BeCd3Te4 (I-42m) / HSE06 / average volume per atom 31.5 A^3/atom
alpha-SrSiO3 (C2/c) / r2SCAN+rVV10 / formation energy -3.31 eV per atom; vs expt.: formation enthalpy = -1633.9 kJ/mol, or -3.3868 eV/atom (298 K)
La3Zn2Sn2 (Immm), neutral vacant Sn site, 35-atom cell, from the pure elements / r2SCAN / energy of formation 3.24 eV
FeCoNi3Pt3 (C2/m) / rVV10 (remark: doubtful: it includes the strain energy of another functional's geometry) / formation energy referenced to the Fm-3m phases of FeCoPt6 and FeCoNi6 -24.42 meV per atom
PtPd3 (P-6m2), (11-20) surface plane, 6.8 Å film / r2SCAN / specific surface energy 1.82 J m⁻²
Rb2UO4 (I4/mmm), (100) surface, 6.5 Å film / PBEsol / E_vac − E_CBM 2.84 eV
ScNbSi (P4/nmm), (100) surface plane, 9.6 Å film / r2SCAN / average nearest-neighbor distance 2.709 Å / film thickness (nucleus to nucleus) 7.662 Å / shortest nearest-neighbor distance 2.648 Å
In8Al (I4/mmm) / r2SCAN / average volume per atom 25.3 A^3/atom
TaSn2PtSe8 (Pm), sheet, 2 layers / HSE06+D3(BJ) / workfunction 5.30 eV
Ru2FeAl (R-3m), Co-on-Fe substitution, 1 in 8 / PBEsol / substitutional energy 0.59 eV
Cs2LiCrI6 (P-3m1) / HSE06 / theoretical largest energy gap near the Fermi level 1.994 eV / theoretical highest occupied to lowest unoccupied eigenvalue gap 1.994 eV / max. atomic spin moment ms 3.286 μ_B
Bi2O2Se (I4/mmm), Ru-on-Bi substitution, 3.85% Ru / HSE06 / theoretical largest energy gap near the Fermi level 1.327 eV / theoretical highest occupied to lowest unoccupied eigenvalue gap 1.327 eV / total spin moment per cell 5 μ_B / max. atomic spin moment ms 3.625 μ_B
La3PtCu (C2/m) / r2SCAN / average volume per atom 28.3 A^3/atom
HfVO4 (P21/c) / SevenNet-0 (machine-learned potential) / average volume per atom 10.9 A^3/atom
Hf4MoC3N2 (R-3m), neutral vacant Hf site (site 1 of 2), 30-atom cell / r2SCAN / near-Fermi-level density of states (DOS, window half-width ≈ 0.4 eV) 0.214 states/eV per atom
TaNb4Ti2C7 (R-3m) / r2SCAN+rVV10+SOC / formation energy -0.82 eV per atom